Simulation summary

Crystal	Symmetry	System	Functional	Remark	Result
rhombohedral Ag2Sr3	R-3	geometry optimized at the r²SCAN level	r2SCAN with spin–orbit coupling	-	mean Fermi velocity 3.86 ×10⁵ m/s
gaseous HfCpCl3	-	at 10 Pa with 100 Pa N2 as the bath gas	unimolecular rate theory on ωB97M(2)//PBE0-D3(BJ)	the same calculation in ωB97M-V missed its lab check on main-group rates	log10 of an upper bound on the total one-step unimolecular decomposition rate in s⁻¹ (100 °C) -42.2; log10 of an upper bound on the total one-step unimolecular decomposition rate in s⁻¹ (200 °C) -28.9; log10 of an upper bound on the total one-step unimolecular decomposition rate in s⁻¹ (300 °C) -20.3; log10 of an upper bound on the total one-step unimolecular decomposition rate in s⁻¹ (400 °C) -14.2; temperature at which an upper bound on the total one-step unimolecular decomposition rate reaches 0.01 s⁻¹ 775 °C
SiOCH modeled as methylated amorphous SiO2 with 2.8 Si-CH3 and 1.4 OH groups per nm², following O-H* + WF6 → O-WF5* + HF	-	H2 adsorbed, 1.45 nm² of surface per supercell	r2SCAN+rVV10	one patch of a glass that a learned potential made; the slab may have a lower form	change in the cell's dipole moment on adsorption (positive if its positive end points outward) 0.00 e Å; zero-point correction to the adsorption energy 0.04 eV; harmonic entropy of adsorption (250 °C, 1 bar) -65 J/(mol K)
ZnO in the P63mc structure containing 8.8×10²⁰ titanium impurities per cubic centimeter on 2.08% of the zinc lattice positions	-	periodic charge-neutral doping, pristine r2SCAN lattice constants, SOC not included	LAK on r2SCAN geometries	not checked against measurements	mean energy of the lowest Ti d level in the conduction band (above the valence band edge) 3.06 eV; bottom of the lowest Ti d level in the conduction band (above the valence band edge) 3.00 eV; top of the lowest Ti d level in the conduction band (above the valence band edge) 3.07 eV; filling of the lowest Ti d level in the conduction band 1 %; share on Ti of the lowest Ti d level in the conduction band 80 %